Computed values

Within r²SCAN+rVV10, tetragonal (P42/nmc) Hf0.5Zr0.5O2 with Zn on 3.12% of the cation sites and compensating vacancies on 1.56% of the O sites (clamped to the polar phase's (001) plane at +2% biaxial strain, in its own lowest orientation, one quasi-random Zr16Hf15ZnO63 cell) (remark: the tetragonal cell is distorted, and is tetragonal only on average) is found to have an effective CN of Zn of 3.6 and a mean interatomic distance from Zn to its bonded neighbors of 1.962 Å.
Within r²SCAN+rVV10, rock salt ZnO with Zr on 2.08% of the cation sites and compensating vacancies on 2.08% of the cation sites (stress-free, one quasi-random Zn46ZrO48 cell) is found to have an effective CN of Zn of 5.9, a mean interatomic distance from Zn to its bonded neighbors of 2.126 Å, an effective CN of Zr of 5.9, a mean interatomic distance from Zr to its bonded neighbors of 2.098 Å, an effective CN of O of 5.8 and a mean interatomic distance from O to its bonded neighbors of 2.125 Å.
Within r²SCAN+rVV10, ZnO, layered hexagonal, buckling suppressed by constraint, Y dopant on 8.33% and compensating V_cation on 4.17% of cation sites (unstressed, disorder represented by a single Zn42Y4O48 quasirandom cell) is found to have an effective CN of Zn of 4.3, a mean interatomic distance from Zn to its bonded neighbors of 2.021 Å, an effective CN of Y of 4.6, a mean interatomic distance from Y to its bonded neighbors of 2.179 Å, an effective CN of O of 4.2 and a mean interatomic distance from O to its bonded neighbors of 2.036 Å.
Within r²SCAN+rVV10, ZnO, layered hexagonal, buckling suppressed by constraint, Ce dopant on 4.17% and compensating V_cation on 4.17% of cation sites (unstressed, disorder represented by a single Zn44Ce2O48 quasirandom cell) is found to have an effective CN of Zn of 4.4, a mean interatomic distance from Zn to its bonded neighbors of 2.020 Å, an effective CN of Ce of 3.9, a mean interatomic distance from Ce to its bonded neighbors of 2.148 Å, an effective CN of O of 4.2 and a mean interatomic distance from O to its bonded neighbors of 2.026 Å.